DFT results

monoclinic hafnium oxide, Sn_Hf-Li_i pair, charge 0, spin 1/2, about C1 symmetry, nucleus: O with 2 Hf at 2.03 to 2.13 Å, 1 Sn at 2.14 Å and 1 Li at 2.22 Å, 2.14 Å from the atom with the most spin | DD-PBE0 on HSE06 geometries (remark: this charge is never the stable one) | a_iso(¹⁷O): -68.4 MHz | ¹⁷O anisotropic HFCC A_aniso (A∥ = A_iso + 2A_aniso): -10.4 MHz | spin-up minus spin-down electron count in the atom's Voronoi cell: 0.067 electrons
alpha-Al2O3 (space group R-3c), C on Al's site next to Ga on Al's site, charge 0, spin 1/2, about C1 symmetry, nucleus: O with 1 C at 1.39 Å and 3 Al at 1.97 to 2.18 Å, 1.39 Å from the atom with the most spin | PBEsol on HSE06 geometries (remark: this charge is never the stable one) | a_iso(¹⁷O): -10.5 MHz | ¹⁷O anisotropic HFCC A_aniso (A∥ = A_iso + 2A_aniso): -13.4 MHz | nuclear quadrupole coupling constant of ¹⁷O: -8.54 MHz | spin-up minus spin-down electron count in the atom's Voronoi cell: 0.074 electrons
baddeleyite (zirconia), Ga_Zr-V_O pair, charge +2, spin 1/2, on the O site with 3 Zr at a mean 2.09 Å, about C1 symmetry, nucleus: O with 1 Ga at 1.92 Å and 2 Zr at 2.07 to 2.20 Å, 2.57 Å from the atom with the most spin | r²SCAN on HSE06 geometries (remark: in a test radical the isotropic part was over 25% off the all-electron value) | a_iso(¹⁷O): -20.5 MHz | ¹⁷O anisotropic HFCC A_aniso (A∥ = A_iso + 2A_aniso): -15.7 MHz
ordered Hf0.5Zr0.5O2 (space group #7), W_Hf-H_i pair, polar orthorhombic phase, Hf and Zr in alternate (001) planes, charge -1, spin 1, about C1 symmetry, nucleus: O with 1 W at 2.14 Å, 2 Zr at 2.14 to 2.23 Å and 1 Hf at 2.28 Å, 2.14 Å from the atom with the most spin | PBEsol on HSE06 geometries | a_iso(¹⁷O): -4.64 MHz | ¹⁷O anisotropic HFCC A_aniso (A∥ = A_iso + 2A_aniso): 3.03 MHz | nuclear quadrupole coupling constant of ¹⁷O: -1.56 MHz | spin-up minus spin-down electron count in the atom's Voronoi cell: 0.093 electrons